Ba3SnS5 (space group P4/ncc) was studied in HSE06, where its calculated energy band gap equals 2.96 eV.

Within r2SCAN, Sc3Co4Al (space group I4/mmm) is found to have a largest local moment of 1.10 μ_B, a μ_0M of 0.00 T, an abs(P(E_F)) of 0.00 % and an energy advantage of parallel spin alignment over the best alternative arrangement of -64 meV per magnetic atom.

Y3In2Al3O12 (space group Ia-3d) was studied in r2SCAN, where its E_f equals -3.18 eV per atom.

Ba6O (space group R-3) was studied in r²SCAN+rVV10, where its largest local moment equals 0.03 μ_B, its μ_0M equals 0.03 T and its abs(P(E_F)) equals 30 %.